Na10EuSn12 in I-43m / r2SCAN and PBEsol+U / static dielectric constant 20.3
NbIrGe in Pnma, No. 62 / r2SCAN with spin–orbit coupling (remark: The undoped crystal's own electrons and holes change the coefficient by 10 μV/K or more up to 10²¹ per cm³ at 300 K, up to 10²¹ at 600 K and up to 10²¹ at 900 K, and the second set's often at heavier doping and lower temperature too. Those values, of which some even have their sign reversed, hang on the overlap, and on giving electrons and holes the same relaxation time) / undoped Seebeck coefficient (300 K) 1 μV/K / undoped Seebeck coefficient (600 K) -1 μV/K / undoped Seebeck coefficient (900 K) -3 μV/K